r²SCAN gives an O atom (bonded to 1 In, 1 Ga and 1 Zn; 3.46 Å from the defect) at interstitial H (charge -1; as H on metal; nearest metals Ga at 1.5 Å, Ga at 3.2 Å and In at 4.0 Å) in low-density amorphous InGaZnO4 (4.75 g/cm³) (remark: not checked against measurements; a learned potential made the glass; usually not the lowest form at this charge; without the cell's charged background, about 0.2 eV higher per unit of positive charge; with the core hole its sign may differ) an initial-state O 1s binding-energy shift (relative to its element's mean in the defect-free film) of -0.42 eV and an initial-state O 1s binding-energy shift (relative to the same atom without the defect) of -0.01 eV.